[r²SCAN, for the best-conducting or the mean polarisation] TiMoRe (space group P-3m1, No. 164) (remark: above a zero of ε1 at 1.74 eV that is too damped to count): energy of the lowest plasmon for the best-conducting or the mean polarisation = 12.22 eV